DFT results

MnFeNi2 (Pmmm), (110) surface, 6.0 Å film by PBEsol (remark: not the ground state) → density of states within about 0.2 eV of the Fermi energy 1.186 states/eV per atom, near-EF spin polarization -23.07 %, largest local magnetic moment (spin contribution) 3.426 μ_B
1T-CrTe2, isolated sheet, number of layers: 2 by vdW-DF-C09 → density of states within about 0.2 eV of the Fermi energy 0.601 states/eV per atom, near-EF spin polarization 49.19 %, largest local magnetic moment (spin contribution) 2.698 μ_B
L12 TiZn3 by MS2 → density of states within about 0.2 eV of the Fermi energy 0.749 states/eV per atom, Fermi-surface average of vF 3.796 10⁵ m/s
B2 MgY (Pm-3m, no. 221), (1 1 0) slab, 10.8 Å slab by PBEsol → density of states within about 0.2 eV of the Fermi energy 1.345 states/eV per atom
PtNiCuAl3 (P4mm, no. 99), (1 1 0) slab, 6.3 Å slab by PBEsol → density of states within about 0.2 eV of the Fermi energy 0.389 states/eV per atom
FeB-type TiSi by vdW-DF-C09 → density of states within about 0.2 eV of the Fermi energy 0.307 states/eV per atom
PtCuAl4 (P4/mmm, no. 123), (1 0 1) slab, 13.4 Å slab by LDA → density of states within about 0.2 eV of the Fermi energy 0.397 states/eV per atom
rock-salt TaC, (0 0 1) slab, 13.4 Å slab by RPBE → density of states within about 0.2 eV of the Fermi energy 0.281 states/eV per atom